Calculated properties

r²SCAN gives the (100) surface of Pt7Ni4 in P-1 (9.1 Å film) a N(E) within ~0.2 eV of EF of 0.789 states/eV per atom, a spin polarisation of the electronic states near the Fermi level of -38.21 % and a maximum local spin moment of 1.167 μ_B.
r²SCAN gives the MgAgSn(110) surface in No. 216 (18.2 Å thin film) an E_surf of 0.83 J m-2.
PET-MAD-S 1.6 (machine-learned potential) gives Y2ZnIn in No. 123 a C44 of 41.06 GPa, a ν_VRH of 0.288, a speed of sound (longitudinal, polycrystalline) of 3.977 km/s, a S-wave velocity of the polycrystalline material of 2.171 km/s and a θD from the mean sound velocity of 247.9 K.
rVV10 gives a two-dimensional crystal of LaFI2 in No. 194 (layer count 1) a VBM depth below vacuum of 6.51 eV.
HSE06 predicts that the ScVO3(001) surface in No. 62 (5.0 Å thin film) has a theoretical band gap of 2.50 eV.
HSE06 gives the SrHOCl(11-20) surface in No. 186 (10.3 Å thin film) a slab thickness between the outermost nuclei of 8.933 Å and a shortest nearest-neighbor distance of 0.958 Å.
r²SCAN+SOC gives Va_Sb^0 in Y5Sb3 in No. 193 (calculated in a cell of 32 atoms) a N(E) within ~0.4 eV of EF of 0.814 states/eV per atom.
r²SCAN gives K3NbO2Se2 in No. 42 a conduction-band effective mass of 1.21 mₑ.
LDA gives the (11-20) surface of Hf2ZrC2N in P3m1 (8.1 Å film) a WF of 3.26 eV.
r²SCAN predicts that the (010) surface of La5Ag4 in C2/m (8.0 Å film) has an average nearest-neighbor distance of 2.995 Å, a slab thickness between the outermost nuclei of 6.492 Å and a shortest nearest-neighbor distance of 2.879 Å.
r²SCAN+SOC gives H_i^0 in BaPt2As2 in No. 139 (calculated in a cell of 25 atoms) a N(E) within ~0.4 eV of EF of 0.404 states/eV per atom.
LDA gives Ta4GaGeC2 in P-6m2 a N(E) within ~0.4 eV of EF of 0.394 states/eV per atom.
PBEsol predicts that the Hf2RuRh(110) surface in No. 225 (6.8 Å thin film) has an E_surf of 2.04 J m-2.
r²SCAN predicts that Zr2TiFe2Cu in No. 139 has an optical reflectance for 589 nm light of 52.75 %, a refractive index at a wavelength of 589 nm of 3.569, an imaginary part of the refractive index at 589 nm of 3.056, a refractive index at a wavelength of 193 nm of 0.971 and an imaginary part of the refractive index at 193 nm of 2.549.
HSE03 predicts that the Rh2Ni(001) surface in No. 59 (15.5 Å thin film) has a theoretical band gap of 0.00 eV.
r²SCAN+SOC predicts that the Y4Rh2Au(10-11) surface in No. 166 (4.1 Å thin film) (remark: doubtful: it includes the strain energy of another functional's geometry) has an E_surf of 1.10 J m-2.